tetragonal HfZrMoRh in P4mm, tetragonal by r2SCAN => average QTAIM charge of Hf 1.32 e, average QTAIM charge of Zr 1.32 e, average QTAIM charge of Mo -1.12 e, average QTAIM charge of Rh -1.53 e